formula; symmetry; method; result
KNa3Cd4F12; Im-3; r2SCAN meta-GGA; "average Bader volume of K 18.9 Å^3; average Bader volume of Na 9.2 Å^3; average Bader volume of Cd 14.2 Å^3; average Bader volume of F 16.0 Å^3"
Sc4Ni3Ru; P4/mmm, #123; r2SCAN meta-GGA; "average Bader volume of Sc 10.6 Å^3; average Bader volume of Ni 20.3 Å^3; average Bader volume of Ru 22.9 Å^3"
BaYbMgAs2; Cmc2_1, #36; r2SCAN+rVV10; "average Bader volume of Ba 29.5 Å^3; average Bader volume of Yb 17.6 Å^3; average Bader volume of Mg 7.0 Å^3; average Bader volume of As 41.3 Å^3"
SnSb (tin antimonide); I4mm, #107; r2SCAN+rVV10; "average Bader volume of Sn 26.8 Å^3; average Bader volume of Sb 32.8 Å^3"
Hf3Si; I4/mmm, #139; r2SCAN meta-GGA; "average Bader volume of Hf 18.1 Å^3; average Bader volume of Si 24.1 Å^3"
Ca2AgAu3Zn4; P-4m2; r2SCAN meta-GGA; "average Bader volume of Ca 14.4 Å^3; average Bader volume of Ag 21.1 Å^3; average Bader volume of Au 27.9 Å^3; average Bader volume of Zn 16.2 Å^3"
NaCaBeCl5; C2/c; r2SCAN+rVV10; "average Bader volume of Na 10.9 Å^3; average Bader volume of Ca 13.0 Å^3; average Bader volume of Be 1.8 Å^3; average Bader volume of Cl 34.2 Å^3"
Tl2Pb3HgCl8; R3m, #160; r2SCAN+rVV10; "average Bader volume of Tl 36.5 Å^3; average Bader volume of Pb 24.5 Å^3; average Bader volume of Hg 47.1 Å^3; average Bader volume of Cl 34.9 Å^3"
MgAu6In; I4/mmm, #139; r2SCAN meta-GGA; "average Bader volume of Mg 5.7 Å^3; average Bader volume of Au 20.7 Å^3; average Bader volume of In 15.5 Å^3"
Sc2HfAs2; P4/mbm, #127; r2SCAN meta-GGA; "average Bader volume of Sc 11.6 Å^3; average Bader volume of Hf 21.2 Å^3; average Bader volume of As 26.1 Å^3"
Mg3PdZn2; Cmmm, #65; r2SCAN meta-GGA; "average Bader volume of Mg 6.0 Å^3; average Bader volume of Pd 29.9 Å^3; average Bader volume of Zn 26.0 Å^3"
Ho3Al5O12; Ia-3d; r2SCAN meta-GGA; "average Bader volume of Ho 12.3 Å^3; average Bader volume of Al 3.4 Å^3; average Bader volume of O 13.3 Å^3"